Simulation summary

DFT-r2SCAN predicts that Ru₂TiGe in P4/mmm has a volume-normalised absorption cross-section of a small spherical particle in water over 400–700 nm of 6.4 μm²/μm³ and a volume-normalised absorption cross-section of a small spherical particle in water over 700–1350 nm of 2.4 μm²/μm³.
DFT-r2SCAN predicts that SrGa₃(BO₃)₄ in R32 has a V/N of 10.0 Å³ per atom.
r2SCAN+U gives Ba₈Y₄CuW₃O₂₄ in I4/mmm a magnetic moment per atom of 0.00 μB/atom.
DFT-r2SCAN gives Rb₄K₃AgF₈ in R3̄m an E_above_hull of 27 meV per atom, an E_coh per atom of 3.62 eV atom⁻¹ and a density of 3.76 g/cc.
DFT-r2SCAN gives ordered Mg₂In₂.₅Ga₀.₅ in P4/mmm an E_f of -0.09 eV atom⁻¹.
DFT-r2SCAN gives Ba4Cu3O6Se in Im-3m a calculated energy gap of 0.00 eV.
r2SCAN+U gives Sr₄Fe₃MoO₁₂ in P4/mmm a hole effective mass in the ab plane of 3.1 m0 and a hole mass parallel to the c-axis of 0.35 m0.
DFT-r2SCAN predicts that Sr₆ZnOs₂O₁₂ in C2/m has an effective electron mass in the b direction of 6.6 m0 and a me*[001] of 8.0 m0.
r2SCAN+rVV10 shifted to the HSE06 gap gives Rb₂BeGeCl₆ in R3m a long-wavelength index of refraction of 1.73, a high-frequency dielectric constant of 2.98, a n(589 nm) of 1.76, a Δn(λ → ∞) of 0.043, a birefringence (λ = 589 nm) of 0.047 and a νd of 29.
r2SCAN+rVV10 gives K₂DySbTe₄ in P2/m an electron density-of-states effective mass of 0.31 m0, a conduction band effective density of states Nc at room temperature of 4.4e+18 per cm³, an energy of the next conduction band above the lowest one of 0.63 eV, a hole effective mass of 0.88 m0, a hole DOS mass mdh of 2.2 m0 and a valence band effective density of states Nv at room temperature of 8.5e+19 per cm³.
DFT-r2SCAN gives ZrTiSe₃ in C2/m a magnetic moment per atom of 0.00 μB/atom.
DFT-r2SCAN predicts that Sc3Ru3Ga2B in P-62m has an absorptive part of the interband relative permittivity at 0.5 eV of 38, an absorptive part of the interband relative permittivity at 0.75 eV of 16, an absorptive part of the interband relative permittivity at 1 eV of 19, an absorptive part of the interband relative permittivity at 1.25 eV of 20, an absorptive part of the interband relative permittivity at 1.5 eV of 29 and an absorptive part of the interband relative permittivity at 2 eV of 21.